DFT results

| formula | symmetry | functional | reflectance at 450 nm [%] | reflectance at 550 nm [%] | reflectance at 633 nm [%] | reflectance at 650 nm [%] |
|---|---|---|---|---|---|---|
| La4Pt3Ga16 | P4/mmm | r²SCAN | 60 | 61 | 62 | 62 |
| Mg2Y | Pnma | r²SCAN | 57 | 57 | 57 | 58 |
| Mg4Pt3Zn | I4/mmm | r²SCAN | 66 | 67 | 73 | 74 |
| Ta2VRu | P4/mmm | r²SCAN | 57 | 62 | 60 | 60 |
| AsNiTh | I41md | r²SCAN | 41 | 48 | 46 | 46 |
| Pd3SiZn3 | R-3m | r²SCAN | 49 | 65 | 73 | 73 |
| BaGa4Pt2 | Immm | r²SCAN | 42 | 55 | 64 | 65 |
| HfNi9Sn2 | P4/mmm | r²SCAN | 51 | 60 | 65 | 65 |